{"formula": "L12-ordered CoPt3", "xc": "PBEsol+DMFT", "highest long-lived on-site d-electron moment in the paramagnetic (PM) phase [Bohr magnetons]": 1.755, "largest instantaneous d-electron local moment [Bohr magnetons]": 1.976}
{"formula": "α-Ti", "sg": "P6_3/mmc, No. 194", "case": "+3% shear, axes [11-20] and [1-100]", "xc": "PBEsol+DMFT", "highest long-lived on-site d-electron moment in the paramagnetic (PM) phase [Bohr magnetons]": 0.127, "largest instantaneous d-electron local moment [Bohr magnetons]": 1.679, "quasi-particle mass in units of the bare band mass": 1.210}
{"formula": "TaMoSi3C5", "sg": "R3m, No. 160", "xc": "PBEsol+DMFT", "highest long-lived on-site d-electron moment in the paramagnetic (PM) phase [Bohr magnetons]": 0.136, "largest instantaneous d-electron local moment [Bohr magnetons]": 1.746, "quasi-particle mass in units of the bare band mass": 1.043}
{"formula": "MoP", "sg": "Cmcm, No. 63", "case": "cell parameters taken from CrP", "xc": "PBEsol+DMFT", "highest long-lived on-site d-electron moment in the paramagnetic (PM) phase [Bohr magnetons]": 0.053, "largest instantaneous d-electron local moment [Bohr magnetons]": 1.690, "quasi-particle mass in units of the bare band mass": 1.071}
{"formula": "TaWNb2P4", "sg": "Fmm2, No. 42", "xc": "PBEsol+DMFT", "highest long-lived on-site d-electron moment in the paramagnetic (PM) phase [Bohr magnetons]": 0.073, "largest instantaneous d-electron local moment [Bohr magnetons]": 1.712, "quasi-particle mass in units of the bare band mass": 1.042}
{"formula": "BaCaNiSbO6", "sg": "F-43m", "xc": "PBEsol+DMFT", "highest long-lived on-site d-electron moment in the paramagnetic (PM) phase [Bohr magnetons]": 0.627, "largest instantaneous d-electron local moment [Bohr magnetons]": 1.371, "quasi-particle mass in units of the bare band mass": 2.323}
{"formula": "PdAg2F6", "sg": "P-31m, No. 162", "xc": "PBEsol+DMFT", "highest long-lived on-site d-electron moment in the paramagnetic (PM) phase [Bohr magnetons]": 0.131, "largest instantaneous d-electron local moment [Bohr magnetons]": 1.196}
{"formula": "ordered Mn2Ga0.5Al0.5", "sg": "Cmmm, No. 65", "xc": "PBEsol+DMFT", "highest long-lived on-site d-electron moment in the paramagnetic (PM) phase [Bohr magnetons]": 0.434, "largest instantaneous d-electron local moment [Bohr magnetons]": 2.040, "quasi-particle mass in units of the bare band mass": 1.548}
{"formula": "AlB2-type TiB2", "case": "-2.25% [11-20] uniaxial strain, lateral dimensions fixed", "xc": "PBEsol+DMFT", "highest long-lived on-site d-electron moment in the paramagnetic (PM) phase [Bohr magnetons]": 0.058, "largest instantaneous d-electron local moment [Bohr magnetons]": 1.553, "quasi-particle mass in units of the bare band mass": 1.084}
{"formula": "AgCuBr6", "sg": "R-3, No. 148", "xc": "PBEsol+DMFT", "highest long-lived on-site d-electron moment in the paramagnetic (PM) phase [Bohr magnetons]": 0.007, "largest instantaneous d-electron local moment [Bohr magnetons]": 0.267, "quasi-particle mass in units of the bare band mass": 1.000}
{"formula": "MnCo2CuN", "sg": "P4/mmm, No. 123", "xc": "PBEsol+DMFT", "highest long-lived on-site d-electron moment in the paramagnetic (PM) phase [Bohr magnetons]": 3.290, "largest instantaneous d-electron local moment [Bohr magnetons]": 3.503}
{"formula": "NaMoGa2F6", "sg": "Fm-3m, No. 225", "xc": "PBEsol+DMFT", "highest long-lived on-site d-electron moment in the paramagnetic (PM) phase [Bohr magnetons]": 2.846, "largest instantaneous d-electron local moment [Bohr magnetons]": 2.947}
{"formula": "TiWZn4", "sg": "P4/mmm, No. 123", "xc": "PBEsol+DMFT", "highest long-lived on-site d-electron moment in the paramagnetic (PM) phase [Bohr magnetons]": 0.378, "largest instantaneous d-electron local moment [Bohr magnetons]": 1.742, "quasi-particle mass in units of the bare band mass": 1.284}
{"formula": "Fe2Zn2OSe3", "sg": "C222, No. 21", "xc": "PBEsol+DMFT", "highest long-lived on-site d-electron moment in the paramagnetic (PM) phase [Bohr magnetons]": 2.720, "largest instantaneous d-electron local moment [Bohr magnetons]": 2.898}
{"formula": "ordered Ba0.5Sr2.5NiO4", "sg": "C2, No. 5", "xc": "PBEsol+DMFT", "highest long-lived on-site d-electron moment in the paramagnetic (PM) phase [Bohr magnetons]": 1.874, "largest instantaneous d-electron local moment [Bohr magnetons]": 1.917}
{"formula": "CoAuCu", "sg": "P3m1, No. 156", "case": "+3% (11-20) biaxial strain", "xc": "PBEsol+DMFT", "highest long-lived on-site d-electron moment in the paramagnetic (PM) phase [Bohr magnetons]": 1.609, "largest instantaneous d-electron local moment [Bohr magnetons]": 1.865, "quasi-particle mass in units of the bare band mass": 6.699}